Calculated properties

GeS$_2$ (germanium(IV) sulfide) [#122] (under biaxial strain of +2.4% in the (110) plane) was studied in AM05 (remark: without LO-TO splitting), where its highest-frequency Γ mode without LO–TO splitting equals 390 1/cm.

Within r2SCAN, Mg2Pb3 [R-3m] (+2.4% shear strain between [0001] and [11-20]) (remark: without LO-TO splitting) is found to have a highest-frequency Γ mode without LO–TO splitting of 205 1/cm.

Within r2SCAN+D4, LiTlS [#156] (remark: without LO-TO splitting) is found to have a highest-frequency Γ mode without LO–TO splitting of 381 1/cm.

LiCNS [#160] was studied in rev-vdW-DF2 (remark: without LO-TO splitting), where its highest-frequency Γ mode without LO–TO splitting equals 2135 1/cm.

Within PET-OMat-S (machine-learned potential), SrHSBr [#186] (remark: without LO-TO splitting) is found to have a highest-frequency Γ mode without LO–TO splitting of 2631 1/cm.

Within PBEsol, CoPSe (cobalt phosphoselenide) [#198] (in the RhPSe lattice) (remark: without LO-TO splitting) is found to have a highest-frequency Γ mode without LO–TO splitting of 338 1/cm.

Within optB88-vdW, NbCu$_3$ [#221] (remark: without LO-TO splitting) is found to have a highest-frequency Γ mode without LO–TO splitting of 197 1/cm.

Sr$_2$BiBr$_2$ [#139] was studied in SevenNet-0 (machine-learned potential) (remark: without LO-TO splitting), where its highest-frequency Γ mode without LO–TO splitting equals 156 1/cm.

HgTlAlSeTe$_3$ [#1] was studied in PBEsol (remark: without LO-TO splitting), where its highest-frequency Γ mode without LO–TO splitting equals 337 1/cm.

Within PBEsol, V$_6$CuAu [#200] (remark: without LO-TO splitting) is found to have a highest-frequency Γ mode without LO–TO splitting of 250 1/cm.

Within r2SCAN, NbWRu6Si4 [I4/mmm, tetragonal] (-0.5% axial strain in the [001] direction) (remark: without LO-TO splitting) is found to have a highest-frequency Γ mode without LO–TO splitting of 424 1/cm.

Within HSE06, Ti$_4$NiAu [#123] (remark: without LO-TO splitting) is found to have a highest-frequency Γ mode without LO–TO splitting of 324 1/cm.

Within PBEsol+SOC, Nb$_2$Al [#139] (in the Nb$_2$In lattice) (remark: without LO-TO splitting) is found to have a highest-frequency Γ mode without LO–TO splitting of 246 1/cm.

Sc$_4$In$_2$CN [#164] was studied in PET-MAD-S 1.6 (machine-learned potential) (remark: without LO-TO splitting), where its highest-frequency Γ mode without LO–TO splitting equals 535 1/cm.

Within r2SCAN, Ti$_2$Ir$_2$BiSb [#115] (remark: without LO-TO splitting) is found to have a highest-frequency Γ mode without LO–TO splitting of 269 1/cm.

Within r2SCAN, BiSb$_3$O$_8$ [#5] (remark: without LO-TO splitting) is found to have a highest-frequency Γ mode without LO–TO splitting of 788 1/cm.